Computed values

Within HISS, In2Al3P5 [I-4m2] (at 3 GPa) is found to have a calculated E<sub>g</sub>^dir of 2.354 eV. Within vdW-DF3-opt2, IBrCl<sub>2</sub> [P-1, no. 2] (at a pressure of 8 GPa) is found to have a calculated E<sub>g</sub>^dir of 0.982 eV. Within HSE, the yttrium scandium indium nitride YSc<sub>2</sub>InN<sub>4</sub> [Pmmm, no. 47] ((010) biaxial strain, ε = +0.75%) is found to have a calculated E<sub>g</sub>^dir of 1.784 eV. the barium lanthanum tin oxide BaLa<sub>2</sub>SnO<sub>6</sub> [R3, no. 146] (-1.5% axial strain in the [0001] direction) was studied in HSE, where its calculated E<sub>g</sub>^dir equals 5.099 eV. the zinc titanium oxide ZnTiO<sub>3</sub> [Cmc2<sub>1</sub>, no. 36] (+3% axial strain in the [010] direction) was studied in optB86b-vdW, where its calculated E<sub>g</sub>^dir equals 2.314 eV. Experiment gives unstrained ZnTiO3 (R-3) a band gap of 3.06 eV. Within LDA, the lithium indium sulfide LiInS<sub>2</sub> [I4<sub>1</sub>/amd, no. 141] is found to have a calculated E<sub>g</sub>^dir of 1.453 eV. In experiments on LiInS2 (Pna21), the band gap is 3.59 eV (298 K). Cd<sub>4</sub>SeTe<sub>3</sub> [I-42m, no. 121] was studied in HSE, where its calculated E<sub>g</sub>^dir equals 1.438 eV. Si<sub>3</sub>GeTe<sub>4</sub>I<sub>4</sub> [P1, no. 1] ((010) biaxial strain, ε = -0.75%) was studied in r2SCAN+rVV10, where its calculated E<sub>g</sub>^dir equals 0.995 eV.